[r2SCAN+rVV10] Fr2Au (0001) surface (space group P-3m1, #164): work function = 1.90 eV
[DFT (r2SCAN)] Sr2IrTaO6 (space group P21/c), (101) surface: surface energy = 1.60 J/m2
[r2SCAN+rVV10] NaGdMg2(BF4)8 (space group C2/m, #12): density = 3.02 g/cm³, energy above competing phases = 31 meV/atom, cohesive energy = 5.31 eV/atom
[DFT (r2SCAN)] Re2O7 (space group Cmc21, #36): shear modulus = 19 GPa, Young's modulus = 46 GPa
[DFT (r2SCAN)] MgZnSnIrSbO8 (110) surface (space group P2, #3) (remark: may be polar): surface energy = 1.25 J/m2
[r2SCAN+U+rVV10] CuReO4 (130) surface (space group Pbcn, #60): surface energy = 0.45 J/m2
[r2SCAN+rVV10] CsTa25Te6Se4 (space group P4, #75): density = 11.24 g/cm³, energy above competing phases = 40 meV/atom, cohesive energy = 6.85 eV/atom, states at Fermi level = 0.61 per eV per atom
[DFT (r2SCAN)] Gd7ScSi6O24 (space group R3, #146): density = 5.87 g/cm³, energy above competing phases = 57 meV/atom, cohesive energy = 6.82 eV/atom
[DFT (r2SCAN)] KNa7 (100) surface (space group Fm-3m, #225): surface energy = 0.19 J/m2
[hybrid DFT (HSE06)] Ba8IrV15O40(SeO3)8 (space group Pm, #6): calculated band gap with spin-orbit coupling = 1.85 eV
[DFT (r2SCAN)] Ni4Zn3Sn (space group Pmmn, #59): density = 9.10 g/cm³, energy above competing phases = 51 meV/atom, cohesive energy = 3.48 eV/atom, states at Fermi level = 0.48 per eV per atom
[DFT (r2SCAN)] NaLiMg2Zn2Al2Te8 (space group P-4), (103) surface: surface energy = 0.38 J/m2
[DFT (r2SCAN)] AgZrO3 (space group P-1, #2): volume = 14.1 Å³/atom
[DD-RSH-CAM] K12SiTe3F10 (space group Pmmm, #47): calculated band gap by DD-RSH-CAM = 4.78 eV
[DFT (r2SCAN)] Mg2W3O8 (space group P63mc, #186): shear modulus = 86 GPa, Young's modulus = 223 GPa
[DFT (r2SCAN)] Li3Ca3Y3Mg17Zn3 (space group R3m, #160), no spin: formation energy = -0.11 eV/atom